First-principles data

ordered Hf₀.₅Zr₀.₅O₂ (Pc), F substitutional on O next to a Si substitutional on Hf (F_O–Si_Hf), polar orthorhombic phase, Hf and Zr in alternate (001) planes, charge -1, on the O site with 2 Hf at 2.13 to 2.25 Å and 2 Zr at 2.13 to 2.26 Å
functional: r2SCAN
remark: such values missed their lab check, which had only other elements; the frozen core may make Hf's shifts 10 to 20% too large
initial-state Hf 4f binding-energy shift from the perfect crystal (one atom 2.7 Å from the defect's centre): -0.24 eV
initial-state Hf 4f binding-energy shift from the perfect crystal (one atom 3.9 Å from the defect's centre): -0.48 eV